With HSE06-D3(BJ)//r2SCAN+rVV10, we obtain for the reaction Ni* + 2 Cl* + 2 CNCH3(g) → Ni vacancy + NiCl2(CNCH3)2(g) at a top Ni atom (originally bonded to 5 Cl) on NiCl₂(101̄4) (1.44 nm² supercell) (remark: not checked against measurements; another spin state is close in energy) an overall ΔE per removed atom of 0.92 eV.

Calculations on the reaction Al* + 3 F* + 2 SiH4(g) → Al vacancy + AlH2F(g) + 2 SiH3F(g) at a top Al atom (originally bonded to 5 F) on α-AlF₃ (112̄0) surface (1.39 nm² supercell) with ωB97M-V//r2SCAN+rVV10 (remark: r2SCAN+rVV10 missed its lab check on which materials etch) yield an overall ΔE per removed atom of 5.11 eV.

With rev-vdW-DF2//r2SCAN+rVV10, we obtain for the reaction Sn* + 4 F* + HI(g) → Sn vacancy + SnF3I(g) + HF(g) at a top Sn atom (originally bonded to 6 F) on SnF₄(001) (1.65 nm² supercell) (remark: r2SCAN+rVV10 missed its lab check on which materials etch) an overall ΔE per removed atom of 2.52 eV.

With rev-vdW-DF2//r2SCAN+rVV10, we obtain for the etch reaction LaCl3(s) + 3 CH4(g) → La(CH3)3(g) + 3 HCl(g) of LaCl₃ bulk (space group P63/m) (remark: only r2SCAN+rVV10 has a lab check's verdict) an overall ΔE per removed atom of 11.29 eV.

Calculations on the etch reaction ZrF4(s) + 2 CH4(g) → ZrF2(CH3)2(g) + 2 HF(g) of ZrF₄ bulk (space group C2/c) with r2SCAN+rVV10 yield an overall ΔE per removed atom of 7.46 eV.

With RPBE//r2SCAN+rVV10, we obtain for the reaction Zr* + 4 F* + NH3(g) → Zr vacancy + ZrF3(NH2)(g) + HF(g) at a top Zr atom (originally bonded to 6 F) on β-phase ZrF₄(100) (1.54 nm² supercell) (remark: r2SCAN+rVV10 missed its lab check on which materials etch) an overall ΔE per removed atom of 1.91 eV.

With ωB97M-V//r2SCAN+rVV10, we obtain for the reaction Sn* + 4 HCOOH(g) → Sn vacancy holding 4 H + Sn(HCOO)4(g) at a top Sn atom (originally bonded to 5 O) on SnO₂ (rutile, P4₂/mnm, clean (110) surface) (1.29 nm² supercell) (remark: r2SCAN+rVV10 missed its lab check on which materials etch; sensitive to the slab's thickness; the last uptake includes an O atom's return to its site) an overall ΔE per removed atom of -1.94 eV.

With RPBE//r2SCAN+rVV10, we obtain for the reaction In* + 3 F* + PMe3(g) → In vacancy + InF3(PMe3)(g) at a top In atom (originally bonded to 3 O and 3 F) on fluorinated bixbyite In2O3(111), with 3.4 F per nm² (1.78 nm² cell) (remark: not checked against measurements) an overall ΔE per removed atom of 2.57 eV.

Calculations on the reaction Zn* + 2 F* + Sn(acac)2(g) → Zn vacancy + ZnF(acac)(g) + SnF(acac)(g) at a top Zn atom (originally bonded to 4 F and 1 O) on fluorinated (101̄0) facet of wurtzite-phase ZnO carrying 11.9 F per square nanometre (1.34 nm² supercell) with ωB97M-V//r2SCAN+rVV10 (remark: r2SCAN+rVV10 missed its lab check on which materials etch; the surface is metastable, as it has a lower form) yield an overall ΔE per removed atom of 1.94 eV.

Calculations on the reaction Mg* + 2 CH3COOH(g) → Mg vacancy holding 2 H + Mg(CH3COO)2(g) at a top Mg atom (originally bonded to 5 O) on pristine MgO(100) surface (1.41 nm² supercell) with HSE06-D3(BJ)//r2SCAN+rVV10 (remark: r2SCAN+rVV10 missed its lab check on which materials etch) yield an overall ΔE per removed atom of 0.86 eV.

With ωB97M-V//r2SCAN+rVV10, we obtain for the reaction Hf* + 4 Cl* + C2H6(g) → Hf vacancy + HfCl3(C2H5)(g) + HCl(g) at a top Hf atom (originally bonded to 4 O and 3 Cl) on chlorinated m-HfO₂(1̄11) with 9.2 Cl/nm² (1.31 nm² supercell) (remark: r2SCAN+rVV10 missed its lab check on which materials etch; includes the strain of a crowded layer; may include a rearrangement of the surface) an overall ΔE per removed atom of 3.86 eV.

Calculations on the reaction Hf* + 4 F* + 4 Hhfac(g) → Hf vacancy + Hf(hfac)4(g) + 4 HF(g) at a top Hf atom (originally bonded to 6 F) on amorphous HfOF₂ (1.39 nm² supercell) with RPBE//r2SCAN+rVV10 (remark: r2SCAN+rVV10 missed its lab check on which materials etch; one site of one small amorphous model) yield an overall ΔE per removed atom of 2.07 eV.

Calculations on the reaction Ni* + 2 HCl(g) + 2 NMe3(g) → Ni vacancy holding 2 H + NiCl2(NMe3)2(g) at a top Ni atom (originally bonded to 5 O) on pristine NiO(100) surface (1.38 nm² supercell) with ωB97M-V//r2SCAN+rVV10 (remark: not checked against measurements) yield an overall ΔE per removed atom of -1.87 eV.

With HSE06-D3(BJ)//r2SCAN+rVV10, we obtain for the reaction Mg* + 2 F* + 2 HCOOH(g) → Mg vacancy + Mg(HCOO)2(g) + 2 HF(g) at a top Mg atom (originally bonded to 5 F) on MgF2(110) (1.58 nm² cell) (remark: r2SCAN+rVV10 missed its lab check on which materials etch) an overall ΔE per removed atom of 5.05 eV.

Calculations on the reaction Zr* + 4 F* + Zn(C2H5)2(g) → Zr vacancy + ZrF3(C2H5)(g) + ZnF(C2H5)(g) at a top Zr atom (originally bonded to already come out onto the surface, 6.4 Å from its site, and has 6 F) on F-terminated m-ZrO₂(1̄11) (18.0 F nm⁻²) (with surface reconstruction, 1.33 nm² surface cell) with ωB97M-V//r2SCAN+rVV10 (remark: r2SCAN+rVV10 missed its lab check on which materials etch; the surface has many rebuilt forms, and lower ones may exist; the surface is metastable, as it has a lower form) yield an overall ΔE per removed atom of 3.68 eV.

Calculations on the reaction Ga* + 3 F* + 3 HCOOH(g) → Ga vacancy + Ga(HCOO)3(g) + 3 HF(g) at a top Ga atom (originally bonded to 3 F and 2 O) on fluorinated β-Ga₂O₃(010) with 11.6×10¹⁴ F/cm² (1.37 nm² supercell) with ωB97M-V//r2SCAN+rVV10 (remark: r2SCAN+rVV10 missed its lab check on which materials etch; the surface is metastable, as it has a lower form) yield an overall ΔE per removed atom of 4.25 eV.

With RPBE//r2SCAN+rVV10, we obtain for the reaction Ca* + 2 F* + SiCl4(g) → Ca vacancy + CaFCl(g) + SiFCl3(g) at a top Ca atom (originally bonded to 7 F) on CaF2(111) (1.52 nm² cell) (remark: r2SCAN+rVV10 missed its lab check on which materials etch) an overall ΔE per removed atom of 4.09 eV.

With rev-vdW-DF2//r2SCAN+rVV10, we obtain for the etch reaction MgCl2(s) + H(Me2amd)(g) → MgCl(Me2amd)(g) + HCl(g) (Me2amd = N,N'-dimethylacetamidinate) of MgCl₂ bulk (space group R-3m) (remark: only r2SCAN+rVV10 has a lab check's verdict) an overall ΔE per removed atom of 2.51 eV.

Calculations on the etch reaction LaF3(s) + Hacac(g) → LaF2(acac)(g) + HF(g) of LaF₃ bulk (space group P-3c1) with rev-vdW-DF2//r2SCAN+rVV10 (remark: only r2SCAN+rVV10 has a lab check's verdict) yield an overall ΔE per removed atom of 3.58 eV.

Calculations on the reaction Hf* + 4 F* + Si(CH3)3(OCH3)(g) → Hf vacancy + HfF3(OCH3)(g) + SiF(CH3)3(g) at a top Hf atom (originally bonded to 6 F) on HfF4(100) (1.52 nm² cell) with RPBE//r2SCAN+rVV10 (remark: r2SCAN+rVV10 missed its lab check on which materials etch) yield an overall ΔE per removed atom of 0.61 eV.

With HSE06-D3(BJ)//r2SCAN+rVV10, we obtain for the etch reaction MnCl2(s) + 2 CH4(g) → Mn(CH3)2(g) + 2 HCl(g) of bulk MnCl2 (space group R-3m) (remark: only r2SCAN+rVV10 has a lab check's verdict) an overall ΔE per removed atom of 6.73 eV.

With HSE06-D3(BJ)//r2SCAN+rVV10, we obtain for the reaction Al* + 3 Hacnac(g) → Al vacancy holding 3 H + Al(acnac)3(g) (acnac = 4-iminopent-2-en-2-olate) at a top Al atom (originally bonded to 3 O) on clean amorphous Al₂O₃ surface (1.11 nm² supercell) (remark: r2SCAN+rVV10 missed its lab check on which materials etch; one patch of a glass that a learned potential made) an overall ΔE per removed atom of -2.91 eV.

With RPBE//r2SCAN+rVV10, we obtain for the etch reaction LiF(s) + 2 NH3(g) → LiF(NH3)2(g) of LiF bulk (space group Fm-3m) (remark: only r2SCAN+rVV10 has a lab check's verdict) an overall ΔE per removed atom of 0.96 eV.

Calculations on the reaction Sr* + 2 F* + Hacnac(g) → Sr vacancy + SrF(acnac)(g) + HF(g) (acnac = 4-iminopent-2-en-2-olate) at a top Sr atom (originally bonded to 7 F) on SrF₂(111) (1.29 nm² supercell) with r2SCAN+rVV10 (remark: this method missed its lab check on which materials etch) yield an overall ΔE per removed atom of 6.75 eV.

With r2SCAN+rVV10, we obtain for the etch reaction YF3(s) + pyridine(g) → YF3(py)(g) (py = pyridine) of YF₃ bulk (space group Pnma) an overall ΔE per removed atom of 3.34 eV.

With RPBE//r2SCAN+rVV10, we obtain for the reaction Co* + H(Me2amd)(g) → Co(Me2amd)(g) + 0.5 H2(g) (Me2amd = N,N'-dimethylacetamidinate) at the added Co atom (originally bonded to 3 Co) on Co(0001) with an adatom (1.31 nm² cell) (remark: not checked against measurements) an overall ΔE per removed atom of 2.57 eV.

With r2SCAN+rVV10, we obtain for the reaction Ga* + 3 F* + Zn(C2H5)2(g) → Ga vacancy + GaF2(C2H5)(g) + ZnF(C2H5)(g) at a top Ga atom (originally bonded to 5 F) on fivefold-coordinated site on GaF₃(011̄2) (2.01 nm² supercell) (remark: this method missed its lab check on which materials etch) an overall ΔE per removed atom of 4.03 eV.

Calculations on the etch reaction Rh(s) + 2 HCl(g) + PMe3(g) → RhCl2(PMe3)(g) + H2(g) of Rh bulk crystal (space group Fm-3m) with r2SCAN+rVV10 yield an overall ΔE per removed atom of -0.03 eV.

With rev-vdW-DF2//r2SCAN+rVV10, we obtain for the reaction Sc* + 3 F* + 2 SiCl4(g) → Sc vacancy + ScFCl2(g) + 2 SiFCl3(g) at a top Sc atom (originally bonded to 6 F) on ScF3(100) at its sixfold site (1.62 nm² cell) (remark: r2SCAN+rVV10 missed its lab check on which materials etch; includes a rearrangement of the surface; the vacancy's form may be peculiar to r2SCAN+rVV10) an overall ΔE per removed atom of 3.72 eV.

Calculations on the reaction Zr* + 4 F* + 4 SiCl4(g) → Zr vacancy + ZrCl4(g) + 4 SiFCl3(g) at a top Zr atom (originally bonded to already come out onto the surface, 6.4 Å from its site, and has 6 F) on F-terminated m-ZrO₂(1̄11) (18.0 F nm⁻²) (with surface reconstruction, 1.33 nm² surface cell) with HSE06-D3(BJ)//r2SCAN+rVV10 (remark: r2SCAN+rVV10 missed its lab check on which materials etch; the surface has many rebuilt forms, and lower ones may exist; the surface is metastable, as it has a lower form) yield an overall ΔE per removed atom of 1.28 eV.

With rev-vdW-DF2//r2SCAN+rVV10, we obtain for the etch reaction CuCl2(s) + 2 NMe3(g) → CuCl2(NMe3)2(g) of bulk CuCl2 (space group C2/m) (remark: only r2SCAN+rVV10 has a lab check's verdict) an overall ΔE per removed atom of -0.47 eV.

Calculations on the etch reaction TiO2(s) + 4 HCOOH(g) → Ti(HCOO)4(g) + 2 H2O(g) of TiO₂ bulk (space group I41/amd) with HSE06-D3(BJ)//r2SCAN+rVV10 (remark: only r2SCAN+rVV10 has a lab check's verdict) yield an overall ΔE per removed atom of 1.36 eV.